Simulation summary

NiAl(110) (clean surface), surface Al atom (bonded to 6 Ni and 4 Al, and to Cl of the adsorbate; level with the adsorbate-free surface's top heavy atom; one of 3 alike) beside reacted PCl3 (split into P (on Al and Ni) and 3 × Cl (on Al and Ni)), surface coverage 1.08 nm⁻² by r²SCAN ΔSCF on r²SCAN+rVV10 geometries (remark: its lab check passed, but had no case like this; its calibration, in a metal, may not carry over; other products may be lower) -> core-level Al 2p3/2 binding energy (from the Fermi level, calibrated to one measured line) 72.80 eV
RuAl(110) (clean surface), surface Al atom (bonded to 6 Ru and 4 Al, and to I and Ti of the adsorbate; 0.1 Å below the adsorbate-free surface's top heavy atom; one of 2 alike) beside reacted TiI4 (split into I3Ti (on Al and Ru) and I (on Al and Ru)), surface coverage 1.00 nm⁻² by PBEsol ΔSCF on r²SCAN+rVV10 geometries (remark: its lab check passed, but had no case like this; its calibration, in a metal, may not carry over; other products may be lower) -> core-level Al 2p3/2 binding energy (from the Fermi level, calibrated to one measured line) 72.06 eV
bare α-Al2O3(0001), surface Al atom (bonded to 3 O, and to Cl of the adsorbate; 0.3 Å above the adsorbate-free surface's top heavy atom) beside intact adsorbed SiHCl3, coverage 0.73 per nm² by PBEsol ΔSCF on r²SCAN+rVV10 geometries (remark: its lab check passed, but had no case like this; its calibration, in a metal, may not carry over; at best metastable, as a reacted form is lower; a bond of the surface opens) -> core-level Al 2p3/2 binding energy (from the vacuum level of the adsorbate-free surface, calibrated to one measured line) 78.40 eV
amorphous Si3N4 with 4.3 NH2 and 4.3 NH per nm², Al atom (bonded to 2 C and Cl, and to N of the surface) of intact adsorbed AlMe2Cl, coverage 0.86 per nm² by HSE06 ΔSCF on r²SCAN+rVV10 geometries (remark: its lab check passed, but had no case like this; one small patch, and a learned potential made the glass; the surface is metastable, as it has a lower form; its calibration, in a metal, may not carry over) -> core-level Al 2p3/2 binding energy (from the vacuum level of the adsorbate-free surface, calibrated to one measured line) 76.95 eV
α-cristobalite SiO2(101) with 2.4 OSiMe3 and 2.4 OH per nm², Al atom (bonded to 2 C and Cl, and to O of the surface) of intact adsorbed AlMe2Cl, coverage 0.61 per nm² by r²SCAN ΔSCF on r²SCAN+rVV10 geometries (remark: its lab check passed, but had no case like this; one of several forms of this termination; its calibration, in a metal, may not carry over) -> core-level Al 2p3/2 binding energy (from the vacuum level of the adsorbate-free surface, calibrated to one measured line) 78.37 eV